Simulation summary

At the HSE level, ordered Mg0.2Cd0.2Zn0.6Te(100) (Imm2) (film 4.4 angstroms in thickness) shows a calculated band gap of 3.0 eV.
At the GGA-PBEsol level, Ag2SbAsSe2 (Pmn21) shows a ΔHf of 0.0 eV per atom.
At the r²SCAN level, a (100) slab of BiInSe3 (bismuth indium selenide) (Pnma) (film 9.8 angstroms in thickness) shows a CBM depth below vacuum of 5.2 eV.
At the HSE12+SOC level, a (100) slab of Ba-Zn-Al-Sn compound BaZn2AlSn (I4mm) (film 6.9 angstroms in thickness) shows an electronic density of states near the Fermi level (within about 0.2 eV) of 0.327 states/eV per atom.
At the GGA-PBEsol level, Ga3AlHgSb4Te (Pm) shows a mixing enthalpy with respect to R3m HgGa4Sb4Te and R3m HgAl4Sb4Te of 0.664 meV atom⁻¹.
According to r²SCAN, a Zn substitutional on Co in Zr6CoSi2 (zirconium cobalt silicide) (P31m) (1 out of 6) has a lattice parameter a of 7.498 Å, a lattice constant c of 3.571 Å, an average distance from the dopant site to its 6 nearest neighbors of 2.720 Å and a relative change in volume per atom of 0.649 %.
At the r²SCAN level, ordered In0.6Ga0.4P0.8Sb0.2(010) (Cm) (film 6.2 angstroms in thickness) shows a γ_surf of 0.7 J/m^2.
According to r²SCAN, the (101) surface of Pt2Ag3 (I4/mmm) (8.3 Å film) has a WF of 4.7 eV.
According to PET-OMAD-S (machine-learned potential), KHgS (potassium mercury sulfide) (C2/m) (remark: without LO-TO splitting) has a highest optical phonon frequency at Γ of 211 cm-1.
According to vdW-DF2, Al5In2GeSb6 (P1) (intermediate defect pair) has a calculated HOMO-LUMO energy gap ΔEHL of 0.000 eV.
At the r²SCAN level, a neutral Al-on-As antisite defect (site 4 of 6) in ordered AlAs0.75Sb0.25 (P3m1) (supercell size: 64 atoms) (remark: doubtful) shows a calculated widest band gap in the vicinity of the Fermi level of 0.706 eV.
At the r2SCAN+rVV10 level, the (010) surface of MoCoNi2Si5 (Imm2) (7.6 Å film) (remark: doubtful) shows a WF of 4.6 eV.
According to MS-B86bl, the (110) surface of In2Sn (C2/m) (8.4 Å film) has an electronic density of states near the Fermi level (within about 0.2 eV) of 0.422 states/eV per atom.
According to r²SCAN, a neutral Co vacancy in BaCoS2O8 (R-3) (48-atom cell) has a calculated widest band gap in the vicinity of the Fermi level of 1.094 eV and a calculated HOMO-LUMO energy gap ΔEHL of 0.000 eV.
At the MACE-MPA-0 (machine-learned potential) level, a (100) slab of Sr-La-Sn compound SrLa2Sn2 (P4/mbm) (film 9.0 angstroms in thickness) shows a γ_surf of 0.8 J/m^2.
At the WC level, BaCa2Br6 (barium calcium bromide) (P-31m) shows a me* of 0.35 mₑ.
At the HSE level, the (110) surface of Al2AsBi (I-42d) (8.5 Å film) shows an avg. NN distance rNN of 2.518 Å, a slab thickness d between the centres of the outermost atoms of 7.056 Å and a min. internuclear distance of 2.423 Å.
At the GGA-PBEsol level, NiAg7Au4In4 (P-43m) shows a reflectance at 589 nm of 69.19 %, an optical constant k at λ = 589 nm of 3.804 and an optical constant k at λ = 193 nm of 1.487.
At the r²SCAN level, BaYZn2Ge2 (P63/mmc) shows a lattice parameter a of 4.251 Å and a lattice constant c of 18.12 Å.
At the r²SCAN level, a neutral B vacancy (site 2 of 2) in HgB4O7 (Pmn21) (48-atom cell) shows an average outward displacement of the defect's nearest neighbors of 0.200 Å and a greatest distance moved by any host atom of 0.342 Å.
According to HISS, Ag2BaBSe4(100) (I-42m) (film 13.6 angstroms in thickness) has a WF of 5.7 eV.
According to WC, the Ni-Ag-Al compound NiAgAl2 (Fm-3m) has a calculated band gap of 0.0 eV.
At the AM05 level, a (100) slab of Ag-Al compound Ag8Al (I4/mmm) (film 8.5 angstroms in thickness) (remark: doubtful: it includes the strain energy of another functional's geometry) shows a γ_surf of 1.3 J/m^2.
According to GGA-PBEsol, a neutral Ga-on-P antisite defect (site 6 of 6) in ordered Ga0.5Al0.5P0.75As0.25 (P1) (32-atom cell, μi = μi(pure element)) (remark: doubtful) has a formation enthalpy of 3.4 eV.
At the GGA-PBEsol level, palladium phosphide sulfide(001) (P213) (film 11.6 angstroms in thickness) (remark: doubtful: the gap is so narrow that the bands may be crossed or inverted) shows a calculated band gap of 0.0 eV. Measurements on bulk PdPS (Pbcn) find an optical gap of 1.38 eV (single crystal, 298 K, optical transmission).
According to r2SCAN+D3(BJ)-ATM, a neutral vacancy on the Hf sublattice in a sheet of ordered Hf0.5Zr0.5S2 (supercell size: 24 atoms) has a CBM depth below vacuum of 5.1 eV.
According to r2SCAN+D4+SOC, bismuth fluoride(110) (Cmcm) (film 13.7 angstroms in thickness) (remark: doubtful: it includes the strain energy of another functional's geometry) has a γ_surf of 0.4 J/m^2.
At the HISS level, the Ag-Zn-Ga compound Ag3Zn3Ga2 (C2/m) shows a calculated band gap of 0.0 eV.
At the BEEF-vdW level, a Bi substitutional on Hf in calcium hafnium sulfide (Pnma) (1 out of 8) shows a calculated widest band gap in the vicinity of the Fermi level of 1.618 eV and a calculated HOMO-LUMO energy gap ΔEHL of 0.000 eV.
At the LDA level, a neutral Mo vacancy (next to 4 S and 2 Se) in TiMo3S7Se (Pm) (24-atom cell, from the pure elements) (remark: doubtful: it includes the strain energy of another functional's geometry) shows a formation enthalpy of 5.9 eV.
At the GGA-PBEsol level, a Zr substitutional on In (11-fold site) in Ni-In compound Ni2In3 (P-3m1) (1 out of 27) shows an electronic density of states near the Fermi level (within about 0.4 eV) of 0.366 states/eV per atom.
At the r²SCAN level, the (101) surface of IrCoGe4 (P4/mmm) (13.3 Å film) shows an avg. NN distance rNN of 2.415 Å, a slab thickness d between the centres of the outermost atoms of 11.46 Å and a min. internuclear distance of 2.368 Å.